First-principles data

HfPtSe4 [C2/m], +1% biaxial strain in the (100) plane by r2SCAN+rVV10 → maximum distance from Se to its first-shell neighbors 2.676 Å, ε_zz (z normal to the (100) plane) -0.774 %
InGaN2 [Cm], -1.2% biaxial strain in the (010) plane by GFN1-xTB (tight binding) → energy relative to the unstrained structure 2.203 meV per atom, average in-plane stress (tensile positive) -1.972 GPa
AgF₂H [R3̄m] by revTPSS → conduction-band effective mass 0.56 m_e
diindium tritelluride (In₂Te₃), atomically thin sheet by MACE-MPA-0 (machine-learned potential) → minimum optical phonon frequency ω_min at the Γ point (imaginary modes negative) -48.70 cm⁻¹
MnTi₂SnO₆ [R3], -1% biaxial strain in the (0001) plane by PBE → highest spin moment of any atom 4.368 μ_B
copper indium diselenide (CuInSe₂) [P4̄m2] by PET-OMAD-S (machine-learned potential) → energy relative to the I4̄2d phase 1.11 meV per atom
MoNb₂N₃ [Immm] by LAK → average DOS within approximately ±0.2 eV of the Fermi level 0.552 states/eV per atom
GaAlAs2 [P3m1] by SevenNet-0+D3(BJ) (machine-learned potential) → minimum optical phonon frequency ω_min at the Γ point (imaginary modes negative) 73.17 cm⁻¹